First-principles data

[r2SCAN meta-GGA] tetragonal BaZrO3 in I4/mcm: elastic constant C11 = 275.5 GPa, elastic constant C12 = 93.88 GPa, elastic constant C13 = 93.65 GPa, elastic constant C33 = 318.1 GPa